DFT results

* amorphous Ga2O3, Ga atom (bonded to 4 O; 2.63 Å from the defect) at interstitial H (charge +1; as a hydroxyl; nearest metals Ga at 2.4 Å, Ga at 2.5 Å, Ga at 2.5 Å, Ga at 2.6 Å and Ga at 3.0 Å): HSE06 on r2SCAN geometries (remark: such values missed their lab check; a learned potential made the glass) quadrupole coupling C_Q of ⁷¹Ga -12.7 MHz
* a-InGaZnO (In:Ga:Zn = 1:3:2), O atom (bonded to 1 In, 1 Ga and 2 Zn; 2.93 Å from the defect) at an O vacancy holding two H (charge 0; as two H on metals; the missing O was bonded to 2 Ga and 2 Zn; nearest metals Zn at 1.9 Å, Ga at 2.0 Å, Ga at 2.1 Å, Zn at 2.4 Å and Zn at 3.4 Å): r2SCAN (remark: not checked against measurements; a learned potential made the glass; with the core hole its sign may differ) initial-state O 1s binding-energy shift (relative to its element's mean in the defect-free film) -0.19 eV, initial-state O 1s binding-energy shift (relative to the same atom without the defect) 0.15 eV
* pristine platinum (111) substrate, C atom (bonded to 2 H, O and C) of intact adsorbed EtOH, coverage 0.94 × 10¹⁴ cm⁻²: r2SCAN ΔSCF on r2SCAN+rVV10 geometries core-level C 1s binding energy (from the Fermi level, calibrated to one measured line) 285.73 eV
* gallium(III) phosphide, antisite Ga on the P sublattice (Ga(P)), spin magnetic moments of 1 and 0 μB in charge states -1 and -2, respectively: r2SCAN (remark: this method missed its lab check) transition level above valence band (-1/-2) 0.96 eV, transition level below conduction band (-1/-2) 0.89 eV
* HfZrO4 in Pc, N on O's site next to Sr on Hf's site, polar orthorhombic phase, Hf and Zr in alternate (001) planes, charge +2, spin 1/2, on the O site with 2 Hf and 1 Zr at a mean 2.11 Å, about C1 symmetry, nucleus: Zr with 6 O at 1.99 to 2.48 Å and 1 N at 2.23 Å, 2.23 Å from the atom with the most spin: r2SCAN on HSE06 geometries (remark: the isotropic part lacks core polarization; in a test radical the isotropic part was over 25% off the all-electron value) axial ⁹¹Zr hyperfine coupling b (A∥ = a + 2b) -5.91 MHz
* β-Si3N4 in P63/m, Ag on Si's site, charge -1, spin 1, about Cs symmetry, nucleus: N with 3 Si at 1.72 to 1.74 Å, 4.62 Å from the atom with the most spin: HSE06 isotropic ¹⁴N hyperfine coupling a 3.83 MHz, axial ¹⁴N hyperfine coupling b (A∥ = a + 2b) 1.35 MHz, quadrupole coupling eQVzz/h of ¹⁴N -2.09 MHz, field-gradient asymmetry η 0.15, net spin on the atom (in its Voronoi cell) 0.047 electrons, net s spin on the atom (in its PAW sphere) 0.003 electrons
* zircon-type hafnium orthosilicate, substitutional N impurity at the O site complexed with a substitutional F impurity at the O site (N(O)–F(O)), charge +1, spin 1/2, about Cs symmetry, nucleus: O with 1 Si at 1.63 Å and 2 Hf at 2.11 to 2.29 Å, 2.76 Å from the atom with the most spin, mean of 2 alike: HSE06 isotropic ¹⁷O hyperfine coupling a -10.3 MHz, axial ¹⁷O hyperfine coupling b (A∥ = a + 2b) -4.48 MHz, net spin on the atom (in its Voronoi cell) 0.025 electrons, net s spin on the atom (in its PAW sphere) 0.001 electrons, net p spin on the atom (in its PAW sphere) 0.021 electrons
* corundum (aluminium oxide), substitutional La impurity at the Al site complexed with a substitutional Hf impurity at the Al site (La(Al)–Hf(Al)), charge +2, spin 1/2, about C1 symmetry, nucleus: Al with 6 O at 1.77 to 2.23 Å, 2.23 Å from the atom with the most spin: PBEsol on HSE06 geometries quadrupole coupling eQVzz/h of ²⁷Al -8.14 MHz, net spin on the atom (in its Voronoi cell) -0.002 electrons
* zinc(II) selenide, Au at an interstitial site (Au(i)): r2SCAN with HSE06 band edges (remark: a lower state may be missing; a further charge may be stable) highest stable charge 1 e, lowest stable charge 0.00 e
* acetic acid adsorbed on GaN(0001), with three F for every four top Ga atoms, adsorbed without dissociation, 0.95/nm²: RPBE-D3//r2SCAN+rVV10 (remark: not checked against measurements; the slab has an unscreened polarization field; a bond of the surface opens) adsorption energy (negative if bound) -1.76 eV
* Si0.5Ge0.5(100), with OH on each dimer's Si and H on its Ge, on alternate sides of the row, band of the Si-O stretch of OH bonded to Si (mixed with the bend of OH bonded to Si; motion of the slab's own bonds; the higher in wavenumber of 2 such; 3 modes per cell) at the reacting site before the step O-H* + HfCl4 → O-HfCl3* + HCl, computational cell 1.2 nm² in area: PBEsol (remark: not checked against measurements; one random arrangement of the alloy) infrared intensity (per cell, field normal to the surface) 4.4 km/mol
* interstitial Co atom in a-SiO2 with an OH:Si ratio of 1:6, charge state q = 0, lowest-energy site per supercell, averaged over supercells: r2SCAN (remark: this method missed its lab check; the glass is a bond-switching model) distance from Co to its nearest atom 1.74 Å